Compound; Symmetry; System; Theory; Remark; Result
NbTiN2 (001) surface; I41/amd; film thickness 4.3 Å; r2SCAN meta-GGA; -; "mean distance to the nearest neighbour 2.134 Å; distance between the film's outermost nuclei 2.414 Å; shortest distance between two atoms 2.119 Å"
Al3Ni; P21/m; -; r2SCAN meta-GGA; -; density of states within about 0.2 eV of the Fermi level 0.369 states/eV per atom
PtTaS3Se; Pm; ultrathin sheet, N = 2 layers; r2SCAN meta-GGA; -; work function 5.01 eV
ordered Hf0.5Ti0.5N; P2/m; W-on-Ti substitution (WTi) (site 2 of 2), 1/6 substitution; WC; -; density of states within about 0.4 eV of the Fermi level 0.408 states/eV per atom
L12 Sn3La; Pm-3m; neutral La interstitial (La_i), 32-atom supercell; DFT (PBEsol); -; largest shift of a host atom 0.636 Å
ordered In0.8Ga0.2P0.4Sb0.6; Cm; neutral In-on-P antisite (InP) (next to 1 Ga and 3 In), 30-atom supercell, elemental reference states; PET-MAD-S 1.6 (machine-learned potential); -; defect formation energy 2.08 eV
Ni2PtFe (110) surface; Pmmm; film thickness 6.3 Å; DFT (PBEsol); -; "density of states within about 0.2 eV of the Fermi level 1.025 states/eV per atom; spin polarisation near the Fermi level -73.03 %; largest spin moment on one atom 2.997 μB"
ordered KAgSi0.5Ge0.5O3; C2; -; DFT (PBEsol); -; "mean distance from Si to its 5 nearest neighbours 1.763 Å; mean distance from Ge to its 5 nearest neighbours 1.867 Å"
CsCl-type MnPd; -; Co-on-Mn substitution (CoMn), 1/16 substitution; r2SCAN meta-GGA; doubtful: it includes the strain energy of another functional's geometry; substitution energy 1.00 eV
ordered MoSe0.5Te1.5; Pmn21; ultrathin sheet, layer number N = 1; r2SCAN+rVV10; doubtful; electron affinity 3.72 eV
Al2CS (11-20) surface; R-3m; film thickness 9.6 Å; PET-OMAD-S (machine-learned potential); -; surface energy 1.72 J/m2
Nb2TaZrN4; P3m1; -; DFT (PBEsol); -; bulk modulus 325 GPa
SnSi2Ge3 (100) surface; I-4m2; 8.1 Å film with H-terminated surfaces; PBE0@PBE; -; calculated band gap 2.16 eV
In3AsSb2; P3m1; Pb-on-In substitution (PbIn) (next to 1 As and 3 Sb), 1/12 substitution; DFT (PBE); doubtful: it includes the strain energy of another functional's geometry; substitution energy 0.84 eV
PbPSe3; P21/c; I-on-Se substitution (ISe) (site 1 of 3), 1/24 substitution; DFT (PBEsol); -; "net spin moment of the cell 0.999 μB; largest spin moment on one atom 0.190 μB"
Y2O3 (010) surface; Pbcn; film thickness 8.7 Å; rSCAN; -; ionization energy 5.62 eV